Simulation summary

Boltzmann equation in PET-MAD, on a structure that the potential relaxed and DFT didn't predicts that Ca3CdCo8O16 (Pm) (temperature: 300) has a ratio of coherences' conductivity κ_C to total lattice thermal conductivity at room temperature (Boltzmann equation, machine-learned force field) of 2.36 %, a four-phonon scattering fraction for heat-carrying phonons at room temperature (BTE, MLIP) of 3.5 %, a phonon mean free path at which the normalized cumulative κ_L reaches 0.5 (BTE with an MLFF, T = 300 K) of 35.1 nm, a lattice contribution to the a-axis thermal conductivity at room temperature (MLFF + BTE) of 8.65 W/(m·K), a κ_ph,b (300 K, MLIP + BTE) of 33.59 W/(m·K) and a κ_L,c(300 K) from MLIP + phonon BTE of 10.28 W/(m·K). r²SCAN predicts that Re6RuOs (#187) has a mass density of 20.22 g/cm3 and a density of states at the Fermi energy of 0.756 per eV per atom. GGA-PBEsol gives VWFeCoSi2 (#26) a shear elastic modulus of 125 GPa and a modulus of elasticity of 323 GPa. HSE06 gives Ba2SrIr2O9 (#8) a calculated smallest direct band-gap energy E_g,dir of 2.18 eV, a mass density of 7.18 g/cm3 and a formation energy with respect to competing phases of 29 meV atom⁻¹. r²SCAN gives MnGeO4 (#31) a heat of formation of -1.9 eV per atom. GGA-PBEsol gives Al3Si2 (#51) a heat of formation of 0.1 eV per atom. HSE06 predicts that Mg2HgTe3 (P61) has a calculated band gap of 2.0 eV. r²SCAN predicts that a (105)-oriented Ti3Mo surface (#71) has a surface energy γ of 2.2 J m⁻². r2SCAN+U gives K4ZnMnV4O14 (#84) (remark: the magnetic order is undecided) a magnetic moment of 0.0 μB per atom. Meep, on r2SCAN+D4 gives CdSb2Se2S2 (#166) (gap: own, wavelength: 365, period: 100, width: 30, height: 150) a wire-grid PER at 365 nm of 48.1 dB and a wire-grid polarizer transmittance at 365 nm of 60 %. Boltzmann equation in r2SCAN predicts that cadmium monoxide (CdO) (#225) has a relative coherence contribution to the lattice thermal conductivity at room temperature (BTE, r2SCAN) of 1.86 % and a mean relative spectral width of the phonon modes at room temperature from Boltzmann transport theory at the r²SCAN level of 5.58 %. r²SCAN predicts that Mo2Tc5Ge2 (#156) has an average volume per atom of 14 Å³/atom.